Calculated properties

Task: estimate the HSE06 result for a C<sub>Al</sub> center in GaAlSb<sub>2</sub> [P-4m2] (ordered phase of the alloy).
Answer: minimum C–Sb interatomic distance in charge state +1 2.28 angstrom, displacement of C from the lattice site in charge state +1 0.02 angstrom, minimum C–Sb interatomic distance in charge state -1 2.35 angstrom and displacement of C from the lattice site in charge state -1 0.02 angstrom

Q: What does r2SCAN give for the O<sub>C</sub>-N<sub>C</sub> complex in carbon [Fd-3m] (charge 0, Cs symmetry, atom: the defect's N, with 3 C as neighbours)?
A: The highest local vibrational mode (LVM) frequency with only this atom allowed to move is 993 1/cm, the ν̃_E (intermediate-stiffness axis, all other atoms fixed) is 988 1/cm and the ν̃_E (softest axis, all other atoms fixed) is 764 1/cm.

Q: What does optB88-vdW on rev-vdW-DF2 geometries give for an ordered monolayer of the amine C18H39N (R-NH2 → RNH2*, R = octadecyl) on bare Ta(110) (3.72 molecules per nm², 2 per cell) (remark: not checked against measurements)?
A: The average reaction energy per adsorbate (uncoated surface and gas as reference, negative = favourable) is -3.15 eV.

Q: What does PBEsol ΔSCF on HSE06 geometries give for a Ga atom (bonded to 1 N at 1.91 Å and 4 O at 1.93 to 2.11 Å; bonded to the added N; 0.9 Å into the amorphous In3GaZn2O8 from the interface) at an O vacancy with added N (charge -1; 0.1 Å into the amorphous In3GaZn2O8 from the interface) in a stack of amorphous In<sub>3</sub>GaZn<sub>2</sub>O<sub>8</sub> with an amorphous Al<sub>2</sub>O<sub>3</sub> overlayer (remark: atoms' shifts narrowly missed their lab check; one small model of the interface)?
A: The core-level shift (CLS) of Ga 2p from its mean binding energy inside the pristine (defect-free) amorphous In<sub>3</sub>GaZn<sub>2</sub>O<sub>8</sub> is -0.14 eV, the Ga 2p binding energy shift due to initial-state effects, relative to the line averaged over the interior of the amorphous In<sub>3</sub>GaZn<sub>2</sub>O<sub>8</sub> before the defect is introduced is -0.08 eV and the core-hole relaxation contribution to the Ga 2p chemical shift vs. the defect-free a-In<sub>3</sub>GaZn<sub>2</sub>O<sub>8</sub> interior average is -0.06 eV.

Q: What does PBEsol ΔSCF on r²SCAN geometries give for the Ti<sub>Zr</sub>-N<sub>O</sub> complex in baddeleyite (zirconium dioxide) (charge -1, on the O site with 4 Zr at 2.15 to 2.27 Å, atom: N with 1 Ti at 1.94 Å and 3 Zr at 2.17 to 2.29 Å, part of the defect) (remark: such values missed their lab check)?
A: The N 1s BE shift referenced to the nitrogen-on-oxygen defect with charge -1 is 0.15 eV.

Q: What does HSE06 on r²SCAN+rVV10 geometries give for In-doped anatase TiO<sub>2</sub> with 1 In on the Ti sublattice and 1 H at interstitial sites per 16 f.u. (configuration: lowest-energy found, stress: none, space group: Pm) (remark: not checked against measurements)?
A: The theoretical band gap is 3.70 eV.

Task: estimate the result of a mean-field microkinetic model on rev-vdW-DF2 (worse than guessing on published processes) for thermal ALD of TaN on N-terminated ε-TaN(10-11) from TaI5, then NH3, then H2 (doses: 10 Pa for 2 s then 100 Pa for 10 s then 100 Pa for 10 s, with 5 s purges) (remark: this model missed its lab check; the model lacks some of a nitride's states, so a lack of growth may be false; by-products leave only because the model's crowding weakens their binding; self-limited growth; the amount may depend on the film's assumed reach).
Answer: net GPC (N, 300 °C) 0.26 atoms/nm², net GPC (Ta, 300 °C) 0.22 atoms/nm², net GPC (N, 400 °C) 2.9 atoms/nm² and net GPC (Ta, 400 °C) 2.9 atoms/nm²

Task: estimate the rev-vdW-DF2 result for the ALD surface step MoCl<sub>5</sub>* + H* → MoCl<sub>4</sub>* + HCl* on Mo(321) with 10.8 nm⁻² of preadsorbed H (surface cell area 1.11 nm²) (remark: this method missed its lab check on clean surfaces' barriers; it may split as it lands; the barrier may be far too high, as the path may not begin at the reactant's lowest pose; the layer rearranges into a higher form than its reference, and a lower one may exist; the path's real top is probably higher; only an estimate, as no saddle converged).
Answer: activation energy E<sub>a</sub> (reference: reactants adsorbed separately) 2.10 eV